First-principles data

polar orthorhombic (Pca21) HfO2 with Co on 3.12% of the cation sites and compensating vacancies on 1.56% of the O sites, stress-free, one quasi-random Hf31CoO63 cell, uniform polarization reversal through the tetragonal structure; LDA (remark: the same calculation in r2SCAN+rVV10 missed its lab check; real films switch at far lower fields); intrinsic E_c from the steepest slope of the path (forward) 15.2 MV/cm; intrinsic coercive field from max. dE/dP along the path, backward switching 13.7 MV/cm
a-SiOₓ (x = 1.75, Si₄₀O₇₀ model), reaction Si-O + NH3 → Si-NH2 + H-O of one molecule with one Si-O bond, at one Si–O–Si linkage of 139°, 1.63 Å breaking bond selected for a low-energy final state, target Si bonded to 4 O, leaving O to 2 Si; r²SCAN on r²SCAN+rVV10 geometries (remark: barely checked against measurements; the glass is a bond-switching model; probably about 0.2 eV too low, to judge by coupled cluster on molecules); barrier height ΔE‡ relative to the infinitely separated molecule and glass 0.80 eV; activation energy relative to the molecule's lowest-energy state next to the bond 0.99 eV
amorphous In-Ga-Zn oxide (In:Ga:Zn = 3:1:2), In atom (bonded to 6 O; 3.81 Å from the defect) at an O vacancy holding one H (charge +1; as H on metal; the missing O was bonded to 2 In, 1 Ga and 1 Zn; nearest metals In at 2.0 Å, In at 2.2 Å, Ga at 2.3 Å, Zn at 2.9 Å and Ga at 3.3 Å); LAK on r²SCAN geometries (remark: such values missed their lab check, which had only other elements; a learned potential made the glass); ¹¹⁵In NMR quadrupolar coupling parameter C_Q 391 MHz
neutral Ca atom interacting with a neutral Ge atom in vacuum, zero of energy at infinitely separated atoms, lowest electronic state obtained; scalar-relativistic ωB97M-V (remark: not checked against measurements); pair potential V(r) at r = 0.5 Å 1180.6 eV; pair potential V(r) at r = 0.6 Å 640.3 eV; pair potential V(r) at r = 0.7 Å 381.1 eV; pair potential V(r) at r = 0.8 Å 243.6 eV; pair potential V(r) at r = 0.9 Å 161.4 eV; pair potential V(r) at r = 1 Å 106.8 eV
elementary step WOF₄(ads) + H(ads) → WOF₃(ads) + HF(ads) on tetragonal WSi₂(112) with Si termination; harmonic transition-state theory on optB88-vdW//rev-vdW-DF2 (remark: the same calculation in rev-vdW-DF2 missed its lab check on barriers); common logarithm of the rate constant of the forward reaction in s⁻¹ per site, at 200 °C and unit coverages -3.9; common logarithm of the rate constant of the forward reaction in s⁻¹ per site, at 300 °C and unit coverages -0.9; common logarithm of the rate constant of the forward reaction in s⁻¹ per site, at 400 °C and unit coverages 1.1; log10(k_rev/s⁻¹) at 300 °C, per site at unit coverages -2.7
the reaction MoO2Cl2* → MoO2Cl* + Cl* on Si-terminated tetragonal MoSi2(112) precovered with 7.3 O per nm², 1.24 nm² cell; r²SCAN+rVV10//rev-vdW-DF2 (remark: the same calculation in rev-vdW-DF2 missed its lab check on clean surfaces' barriers; the surface itself rearranges; an adsorbed state may be short-lived; it may split as it lands; the layer has a lower arrangement that the search missed; may include a further rebuilding of the surface); reaction barrier measured from the adsorbed reactant 0.22 eV
bare Ru(0001), reaction HfCp(NMe2)3 → Hf(C5H5)(NMe2)2* + NMe2* (HfCp(NMe2)3 = (cyclopentadienyl)tris(dimethylamido)hafnium) at a full inhibitor layer of methanesulfonic acid (bound by MeSO3H → CH3SO3* + ½ H2; 5.7 per nm²), less one molecule per cell,, 1.57 nm² cell, gas at 10 Pa; transition-state theory on r²SCAN+rVV10 (remark: not checked against measurements; a structure isn't fully relaxed; from a constrained structure, not a true saddle; the inhibitors move aside, over an unknown barrier; with estimated vibrations); log10 of the pre-exponential factor for the reaction from the adsorbed state in s⁻¹ at 250 °C 8.4; log10 of the rate constant from the adsorbed state in s⁻¹ at 250 °C -31.2
rhombohedral MoS₂, substitutional iron on the molybdenum site; r²SCAN+rVV10 (remark: this charge state isn't settled); iron Bader net charge at a total defect charge of 0 0.88 e
gallium dangling bond back-bonded to three nitrogen atoms near the interface of SiO₂ on polar GaN faces, 0.7 Å into the GaN from interface 1, the Ga face, (0001), of GaN against SiO2, total charge 0, reaction: Ga• + H2O → Ga-OH + H; LC-ωPBE (remark: one path at one site in one model; the released atom ends up bonded, not free; an end point may not be fully relaxed; may include a change elsewhere in the stack; not checked against measurements); activation barrier in the forward direction 1.83 eV
amorphous Al₂O₃ film on ZnO(112̄0), mean line of the regular O atoms inside the ZnO in a stack; PBEsol on HSE06 geometries (remark: one small model of the interface); 1σ site-to-site variation in initial-state ΔBE(O 1s) 0.04 eV
α-cristobalite SiO₂(101) surface with 4.9 single silanols/nm², etch step (*O)3Si(OCH3) + HCl(g) → (*O)2SiCl(OCH3) + *OH (HCl breaking the Si-O back bond), simulation cell of 1.63 nm²; transition-state theory on HSE06-D3(BJ)//r²SCAN+rVV10 with a ωB97M-V cluster correction (remark: r2SCAN+rVV10 missed its lab check on barriers); log10 reaction rate (s⁻¹ per free site, from gas, 1 Torr, 25 °C) -20.1; log10 reaction rate (s⁻¹ per free site, from gas, 1 Torr, 250 °C) -10.5; log10 reaction rate (s⁻¹ per free site, from gas, 1 Torr, 600 °C) -5.3; log10 of the forward rate constant (s⁻¹) at 25 °C, starting from the adsorbed reactant -15.9; log10 of the forward rate constant (s⁻¹) at 250 °C, starting from the adsorbed reactant -3.7; log10 of the forward rate constant (s⁻¹) at 600 °C, starting from the adsorbed reactant 2.8
bare NiSi (010) substrate (Pnma axes, b < a, c), Cl atom (bonded to Mo, and to Si of the surface) of intact adsorbed MoO2Cl2, coverage 0.89 × 10¹⁴ cm⁻²; r²SCAN ΔSCF on r²SCAN+rVV10 geometries (remark: its lab check passed, but had no case like this; the thin slab distorts; the surface is metastable, as it has a lower form); Cl 2p3/2 binding energy (referenced to the Fermi level, calibrated to one measured line) 198.94 eV
H/Ge(100)-(2×1) with H-Ge-Ge-H dimers, etch step (*Ge)2(*GeH)GeH + HF(g) + H2O(g) → (*Ge)2(*GeH)GeF + H2(g) + H2O(g) (HF replacing H, with H2O as the proton's relay), simulation cell of 1.28 nm²; rev-vdW-DF2//r²SCAN+rVV10 (remark: r2SCAN+rVV10 missed its lab check on barriers); energy barrier from the adsorbed reactants to the transition state 1.27 eV; ΔE_TS vs. isolated reactants 0.53 eV; reverse barrier from the adsorbed products 1.41 eV
amorphous InGaZnO4 of low density (5.53 g/cm³), O atom (bonded to 2 In and 1 Zn; 2.02 Å from the defect) at an O vacancy (charge 0; the missing O was bonded to 3 In and 1 Zn; nearest metals In at 1.7 Å, Zn at 2.0 Å, In at 2.5 Å, In at 2.9 Å and In at 2.9 Å); LAK on r²SCAN geometries (remark: such values missed their lab check; a learned potential made the glass); ¹⁷O NMR quadrupolar coupling parameter C_Q 4.14 MHz
Au (Fm3̄m), substitutional chromium atom; PBEsol; on-site magnetic moment of the solute 3.5 μ_B; ΔM_tot (defective minus pristine cell) 4.2 μ_B
regular Si-O bond near the interface of nitrided SiO2 on 4H-SiC(11-20), 0.7 Å into the amorphous SiO2 from interface 1, total charge 0, reaction: Si-O + HF → Si-F + H-O; HISS + transition-state theory with a kT/h prefactor (remark: one path at one site in one model; an end point may not be fully relaxed; not checked against measurements); decadic logarithm of the forward rate constant in 1/s, corrected for zero-point energy, at 125 °C -1.2; decadic logarithm of the forward rate constant in 1/s, corrected for zero-point energy, at 400 °C 4.8
diamond cubic Si (Fd-3m), Ga migration by the interstitial mechanism, path: the lowest for long-range travel, charge +1; PBEsol (remark: the same calculation in r2SCAN missed its lab check); lowest principal value of the migration dipole tensor, P_saddle − ⟨P_ground⟩ with the ground state averaged over its orientations (positive when it dilates the lattice) -8.7 eV; intermediate principal value of the saddle-point elastic dipole tensor relative to the orientation-averaged ground state (positive = expansive) 6.3 eV; largest eigenvalue of ΔP_ij = P_ij(saddle) − ⟨P_ij(ground state)⟩ averaged over orientations (positive for lattice expansion) 6.3 eV
monoclinic HfO₂ (P2₁/c), substitutional carbon on the oxygen site paired with substitutional carbon on the oxygen site, charge -1, spin 1/2, on the O site with 4 Hf at a mean 2.20 Å and the O site with 3 Hf at a mean 2.08 Å, about C1 symmetry, nucleus: O with 3 Hf at 2.02 to 2.14 Å, 2.97 Å from the atom with the most spin; HSE06; site-projected net spin of p character (PAW sphere) 0.014 electrons
clean (110) surface of tungsten, surface W atom (bonded to 10 W, and to Hf of the adsorbate; level with the adsorbate-free surface's top heavy atom) beside the adsorbed product of the step Hf(NMe2)4 → Hf(NMe2)3* + NMe2*, coverage 0.88 × 10¹⁴ cm⁻²; r²SCAN on r²SCAN+rVV10 geometries (remark: the product may have lower forms); Bader charge on W in the ground state -0.28 e; W Bader charge (core-hole state, incl. hole charge) -0.90 e
neutral Ar atom interacting with a neutral Ni atom in vacuum, lowest-lying state found, rV(r)/(Z_1Z_2) in atomic units; scalar-relativistic r²SCAN (remark: not checked against measurements); screening function of the repulsive pair potential at 0.2 Å 0.262; screening function of the repulsive pair potential at 0.25 Å 0.204; screening function of the repulsive pair potential at 0.3 Å 0.158; screening function of the repulsive pair potential at 0.35 Å 0.124; screening function of the repulsive pair potential at 0.4 Å 0.0986; screening function of the repulsive pair potential at 0.45 Å 0.0804
free-standing monolayer phosphorene with an Pt adatom; rev-vdW-DF2 (remark: not checked against measurements); formation energy of the neutral defect relative to bulk fcc Pt 0.92 eV
a free-standing (100) film of 8 cation layers cut from rock salt (Fm-3m) MgO, 2×2 cell, with 1 NH3 taken up on each face per 35 Å² cell; one-shot HSE06 on r²SCAN+rVV10 orbitals and geometries (remark: not checked against measurements); surface energy σ (mean of both faces, relative to the crystal and free NH3 at 0 K) 0.81 J/m^2; energy relative to the bulk rock salt (Fm-3m) phase and free NH3 at 0 K 110.8 meV per cation; average adsorption energy E_ads per NH₃ molecule, referenced to the clean slab (negative if favourable) -0.372 eV
surface reaction CH₂CHCHC_ads → CHCHCHC_ads + H_ads on single-crystal Rh(111); RPBE//rev-vdW-DF2; reaction barrier measured from the adsorbed reactant 0.76 eV
neutral Zn atom interacting with a neutral Ru atom in vacuum, zero of energy at infinitely separated atoms, lowest electronic state obtained; scalar-relativistic CCSD(T) (remark: not checked against measurements); pair potential V(r) at r = 0.7 Å 590.3 eV; pair potential V(r) at r = 0.8 Å 347.5 eV; pair potential V(r) at r = 0.9 Å 214.1 eV; pair potential V(r) at r = 1 Å 134.5 eV; pair potential V(r) at r = 1.1 Å 85.11 eV; pair potential V(r) at r = 1.2 Å 54.17 eV
neutral Sr atom interacting with a neutral Tl atom in vacuum, positive sign corresponds to δ+ on Tl, lowest electronic state obtained; scalar-relativistic r²SCAN; dipole moment with the atoms 2.4 Å apart -3.47 D; dipole moment with the atoms 2.6 Å apart -4.22 D; dipole moment with the atoms 2.8 Å apart -4.86 D; dipole moment with the atoms 3 Å apart -2.12 D
Ti substituting for Al at the Σ3 (112)[1-10] symmetric tilt grain boundary in L12 Al3Sc, substituting for Al on the boundary plane, one solute atom per 1.64 nm²; r2SCAN (remark: not checked against measurements); ΔE_seg from a substitutional site in bulk Al₃Sc (negative = attractive) -1.25 eV
Pca2₁ Hf₀.₅Zr₀.₅O₂ with 6.25% Sc on cation sites, compensated by vacancies on 1.56% of O sites, unstressed, one Hf₁₅Zr₁₅Sc₂O₆₃ SQS, +P to −P along the lowest unconstrained path located, 32 f.u. switched; r²SCAN+rVV10; volume per cation site at the transition state 33.42 Å3; calculated energy gap (at the transition state) 4.34 eV
gas-phase dissociation InMe(acac) → In(acac) + CH3, acac: acetylacetonato; B2GP-PLYP-D3(BJ)//ωB97X-D3(BJ) (remark: not checked against measurements); bond dissociation energy at 0 K 0.61 eV
wurtzite GaN with 16.7% Zn and 8.33% Nb on the cation sublattice, fully relaxed Ga₃₆Zn₈Nb₄N₄₈ supercell, one special quasi-random structure; r2SCAN (remark: not checked against measurements); electromechanical coupling coefficient k_t² 1.9 %
KNb₄O₆ (P4/mmm), after r2SCAN structural relaxation; PBEsol + Boltzmann transport with a constant relaxation time (remark: the same calculation in r2SCAN missed its lab check on Hall coefficients for a constant mean free path); ordinary R_H at 295 K (H ∥ a, low-field limit, negative if electron-like) 1.19 ×10⁻¹⁰ m³/C; ordinary weak-field Hall coefficient at 295 K with the field along the c axis (negative for electron-like carriers) 1.20 ×10⁻¹⁰ m³/C; orientation-averaged normal Hall coefficient at 295 K (low field, negative for n-type conduction) 1.19 ×10⁻¹⁰ m³/C
clean α-Al₂O₃(0001) slab, Si atom (bonded to 3 O of the surface) of reacted SiH2 (split into Si (on O) and 2 × H (on Al)), coverage 0.73 × 10¹⁴ cm⁻²; HSE06 ΔSCF on r²SCAN+rVV10 geometries (remark: not checked against measurements; other products may be lower); Si 2p3/2 BE shift from Si with 2 bonded H neighbors in SiH₂ vapor -1.86 eV
diffusion of the Co vacancy along the Σ3 (112)[1-10] symmetric tilt grain boundary in fluorite CoSi2; RPBE (remark: not checked against measurements); segregation energy relative to the same defect in bulk CoSi₂ (negative = favourable) -0.71 eV